Fr1 La1 O2 in R3m
functional: HSE06 hybrid DFT
high-frequency dielectric constant ε_∞: 3.83
minimum optical vibrational frequency: 34 cm⁻¹
highest vibrational frequency: 440 cm⁻¹

Cs1 Hf1 Li1 Se3 in Cmcm
functional: r2SCAN meta-GGA
high-frequency dielectric constant ε_∞: 6.12
lowest optical phonon frequency ω_opt(Γ): 33 cm⁻¹
highest Γ-point phonon frequency including LO–TO splitting: 455 cm⁻¹

SnBrF in P4/nmm
functional: r2SCAN meta-GGA
high-frequency dielectric constant ε_∞: 5.68

Au1 Bi1 O2 in C2/c
functional: r2SCAN meta-GGA
high-frequency dielectric constant ε_∞: 6.69

Ag1 Cl2 Cs1 in P4/nmm
functional: r2SCAN meta-GGA
high-frequency dielectric constant ε_∞: 2.98
minimum optical vibrational frequency: 29 cm⁻¹
highest Γ-point phonon frequency including LO–TO splitting: 231 cm⁻¹
partial-Hessian vibrational wavenumber of Ag (other atoms frozen): 82 cm⁻¹

Cu1 S2 Sc1 in P3m1
functional: r2SCAN meta-GGA
high-frequency dielectric constant ε_∞: 9.34
lowest optical phonon frequency ω_opt(Γ): 100 cm⁻¹
highest Γ-point phonon frequency including LO–TO splitting: 396 cm⁻¹

Hg1 O1 in C2/c
functional: r2SCAN meta-GGA
high-frequency dielectric constant ε_∞: 5.74

vacancy-ordered double perovskite Cs₂GeCl₆ in Fm-3m
functional: HSE06 hybrid DFT
high-frequency dielectric constant ε_∞: 2.61
lowest optical phonon frequency ω_opt(Γ): 46 cm⁻¹
highest Γ-point phonon frequency including LO–TO splitting: 331 cm⁻¹

beta-NaN₃
functional: HSE06 hybrid DFT
high-frequency dielectric constant ε_∞: 2.23
lowest optical phonon frequency ω_opt(Γ): 119 cm⁻¹
highest Γ-point phonon frequency including LO–TO splitting: 2327 cm⁻¹
expt.: electronic permittivity = 2.2

anticotunnite Li₂S
functional: r2SCAN meta-GGA
high-frequency dielectric constant ε_∞: 4.09
lowest optical phonon frequency ω_opt(Γ): 82 cm⁻¹
highest Γ-point phonon frequency including LO–TO splitting: 499 cm⁻¹
lowest polar phonon frequency: 134 cm⁻¹
birefringence in the static limit: 0.69

CsAuSe4 in C2/m
functional: r2SCAN meta-GGA
high-frequency dielectric constant ε_∞: 9.45

bismoclite (BiOCl)
functional: HSE06 hybrid DFT
high-frequency dielectric constant ε_∞: 4.91
lowest optical phonon frequency ω_opt(Γ): 62 cm⁻¹
highest Γ-point phonon frequency including LO–TO splitting: 554 cm⁻¹

Cl4 Cs2 Sr1 in I4/mmm
functional: r2SCAN meta-GGA
high-frequency dielectric constant ε_∞: 2.83

Al1 Be7 F30 K8 Li5 in Pmm2
functional: r2SCAN meta-GGA
high-frequency dielectric constant ε_∞: 1.69

Cs3 F6 In1 in P2₁/c
functional: r2SCAN meta-GGA
high-frequency dielectric constant ε_∞: 2.19
lowest optical phonon frequency ω_opt(Γ): 32 cm⁻¹
highest Γ-point phonon frequency including LO–TO splitting: 481 cm⁻¹

Ge1 Pd1 S1 in R3
functional: r2SCAN meta-GGA
high-frequency dielectric constant ε_∞: 22.45
lowest optical phonon frequency ω_opt(Γ): 113 cm⁻¹
highest Γ-point phonon frequency including LO–TO splitting: 354 cm⁻¹

Cu1 Na2 P1 in Cmcm
functional: r2SCAN meta-GGA
high-frequency dielectric constant ε_∞: 8.74
lowest optical phonon frequency ω_opt(Γ): 108 cm⁻¹
highest Γ-point phonon frequency including LO–TO splitting: 396 cm⁻¹

Cs2 O7 W2 in P2₁/c
functional: r2SCAN meta-GGA
high-frequency dielectric constant ε_∞: 3.31
lowest optical phonon frequency ω_opt(Γ): 22 cm⁻¹
highest Γ-point phonon frequency including LO–TO splitting: 963 cm⁻¹

SbBO3 in P21
functional: r2SCAN meta-GGA
high-frequency dielectric constant ε_∞: 3.66

As2 Mg2 Sr1 in I4/mmm
functional: r2SCAN meta-GGA
high-frequency dielectric constant ε_∞: 8.54
minimum optical vibrational frequency: 45 cm⁻¹
highest Γ-point phonon frequency including LO–TO splitting: 322 cm⁻¹
vibrational frequency of strontium moving in phase with its own copies: 73 cm⁻¹

Br2 Cl1 K1 in P2/m
functional: r2SCAN meta-GGA
high-frequency dielectric constant ε_∞: 4.35

Ca1 Cs2 F4 in I4/mmm
functional: r2SCAN meta-GGA
high-frequency dielectric constant ε_∞: 2.24
minimum optical vibrational frequency: 54 cm⁻¹
highest vibrational frequency: 443 cm⁻¹

F1 N6 Na3 in P-3m1
functional: HSE06 hybrid DFT
high-frequency dielectric constant ε_∞: 2.11
lowest optical phonon frequency ω_opt(Γ): -18 cm⁻¹
highest Γ-point phonon frequency including LO–TO splitting: 2348 cm⁻¹

Lu1 Te2 Tl1 in R-3m
functional: r2SCAN meta-GGA
high-frequency dielectric constant ε_∞: 9.05